DFT results

Formula & Space group & System & Method & DOS near E_F (about ±0.2 eV) [states/eV per atom] & Spin polarisation in the vicinity of the Fermi level [%] & Highest spin magnetic moment among all atomic sites [Bohr magnetons] \\
\hline
Cu3Co(1 1 0) & #47 & 8.1-Å-thick slab & DFT (PBEsol) & 0.970 & -61.89 & 1.614 \\
Ti2CrN3 & Immm & (001) surface, 8.8 Å film & DFT (PBEsol) & 0.415 & 7.66 & 1.784 \\